Computed values

zirconium vanadium phosphide (ZrVP) in P-62m; MACE-MPA-0 (machine-learned potential); G_VRH: 104.2 GPa; Hill-averaged Young's modulus: 263.9 GPa; elastic stiffness constant C11: 325.8 GPa; elastic stiffness constant C12: 123.0 GPa; elastic stiffness constant C13: 133.9 GPa; elastic stiffness constant C33: 262.0 GPa
Nb3CuAu2Zn6 intermetallic in Cmmm; MACE-MPA-0 (machine-learned potential); G_VRH: 47.79 GPa; Hill-averaged Young's modulus: 128.2 GPa; highest zone-center phonon frequency of the computed cell: 209.5 cm-1; NbCuZn2–NbAuZn2 mixing energy (P4/mmm endmembers as reference): -10.30 meV/atom; Poisson's ratio (Voigt–Reuss–Hill average): 0.342; polycrystalline P-wave velocity: 4.454 km s⁻¹